{"formula": "cubic strontium titanium trioxide", "sg": "Pm-3m, cubic", "case": "+0.8% uniaxial strain along [111]", "xc": "PBE+U", "lowest optical phonon at the zone centre (negative if imaginary) [cm⁻¹]": 101.7}